| compound | symmetry | theory | result |
|---|---|---|---|
| Y2Pt5Cu2Au | P4/mbm, no. 127 | r²SCAN | n(Y 4d) per atom summed over filled states 2.1; centroid of the occupied Y 4d PDOS (E_F = 0) -3.47 eV; n(Pt 5d) per atom summed over filled states 9.1; centroid of the occupied Pt 5d PDOS (E_F = 0) -3.21 eV; n(Cu 3d) per atom summed over filled states 9.7; centroid of the occupied Cu 3d PDOS (E_F = 0) -3.24 eV |
| RbYSe4 | P4/nbm, no. 125 | r2SCAN+rVV10 | n(Rb 4p) per atom summed over filled states 6.0; band center ε_4p − E_VBM of occupied Rb states -11.53 eV; n(Y 4d) per atom summed over filled states 1.8; n(Se 4p) per atom summed over filled states 4.5; band center ε_4p − E_VBM of occupied Se states -3.22 eV |